DFT results

formula	case	theory	remark	result
In2O3:Se (Ia-3, [Se] = 9.5×10²⁰ cm⁻³, 3.12% of In sites)	periodic array of neutral dopants, site beside 6 O, at the undoped r2SCAN lattice, site symmetry 1, no spin-orbit coupling	TASK on r2SCAN geometries	the same calculation in HSE06 missed its lab check; another form is close in energy, and other methods may prefer it	calculated energy gap change of the dopant-free host with an equal number of excess electrons in a homogeneous neutralizing background -0.053 eV; increase in the absorption threshold energy on adding the same number of electrons to the undoped host in jellium 1.084 eV; electron effective mass from the plasma frequency (undoped host in jellium, same n) 0.395 mₑ; unscreened plasma frequency of the undoped host with the same number of electrons in a jellium background 1.83 eV
GaSb (F-43m) with Zn on 6.25% of the Ga sites (1.1×10²¹ cm⁻³)	periodic array of neutral dopants, at the undoped r2SCAN+rVV10 lattice, no spin-orbit coupling	LAK on r2SCAN geometries	the same calculation in HSE06 missed its lab check	calculated hole-induced band gap change in the pristine host (jellium model, equal carrier density) -0.010 eV; blue shift of the absorption edge of the undoped host at the same hole concentration in jellium 0.694 eV; optical effective mass of the undoped host with the same number of holes in a jellium background 0.356 mₑ; bare plasma energy of the undoped host with the same number of holes in jellium 2.06 eV
monoclinic β polymorph of Ga2O3 (C2/m) with Ga-site Ta doping (site fraction 4.17%, dopant density 1.6×10²¹/cm³)	periodic array of neutral dopants, site beside 6 O, at the undoped r2SCAN lattice, site symmetry m, no spin-orbit coupling	LAK on r2SCAN geometries	the same calculation in HSE06 missed its lab check	calculated energy gap change of the dopant-free host with an equal number of excess electrons in a homogeneous neutralizing background -0.009 eV; increase in the absorption threshold energy on adding the same number of electrons to the undoped host in jellium 1.345 eV; electron effective mass from the plasma frequency (undoped host in jellium, same n) 0.482 mₑ; unscreened plasma frequency of the undoped host with the same number of electrons in a jellium background 2.13 eV
GaAlAs2:Be (P-4m2, [Be] = 6.8×10²⁰ cm⁻³, 6.25% of Al sites)	ordered alloy, periodic array of neutral dopants, at the undoped r2SCAN lattice, no spin-orbit coupling	HSE06 on r2SCAN geometries	this method missed its lab check	calculated hole-induced band gap change in the pristine host (jellium model, equal carrier density) -0.014 eV; blue shift of the absorption edge of the undoped host at the same hole concentration in jellium 0.247 eV; optical effective mass of the undoped host with the same number of holes in a jellium background 0.468 mₑ; bare plasma energy of the undoped host with the same number of holes in jellium 1.42 eV
cubic SrTiO3 (Pm-3m) with Nb on 6.25% of the Ti sites (1.0×10²¹ cm⁻³)	periodic array of neutral dopants, at the undoped r2SCAN lattice, no spin-orbit coupling	HSE06 on r2SCAN geometries	this method missed its lab check; forms that distort the whole host were lower	calculated energy gap change of the dopant-free host with an equal number of excess electrons in a homogeneous neutralizing background 0.056 eV; electron effective mass from the plasma frequency (undoped host in jellium, same n) 0.682 mₑ; unscreened plasma frequency of the undoped host with the same number of electrons in a jellium background 1.46 eV
rhombohedral InGaZnO4 (R3m) with Ta substituting for 11.1% of the Ga (1.4×10²¹ dopants per cm³)	crystal with Ga and Zn in separate layers, periodic array of neutral dopants, at the undoped r2SCAN lattice, site symmetry m, no spin-orbit coupling	r²SCAN	the same calculation in HSE06 missed its lab check; another form is close in energy, and other methods may prefer it	calculated energy gap change of the dopant-free host with an equal number of excess electrons in a homogeneous neutralizing background -0.001 eV; increase in the absorption threshold energy on adding the same number of electrons to the undoped host in jellium 1.893 eV; electron effective mass from the plasma frequency (undoped host in jellium, same n) 0.633 mₑ; unscreened plasma frequency of the undoped host with the same number of electrons in a jellium background 2.44 eV